Y5Ir2Pb (Fmmm), neutral Y vacancy (site 2 of 3), 32-atom cell, from the pure elements | r2SCAN+SOC (remark: doubtful: it includes the strain energy of another functional's geometry) | defect formation energy: 2.49 eV